Simulation summary

[r2SCAN meta-GGA] Li₂Tl (Cmcm, #63): net spin moment = 0.00 μ_B/atom